We ran PBEsol+SOC on a thin film exposing the (001) face of Al₂CoNi₂ (about 7 Å thick (on the ordered crystal's own axes)) and found that its DOS within ~0.2 eV of EF is 0.664 states/eV per atom.
We ran vdW-DF-C09 on the (010) surface of GaLa₂Ni₂ [C2/c, monoclinic] (11.0 Å film) and found that its DOS within ~0.2 eV of EF is 0.841 states/eV per atom.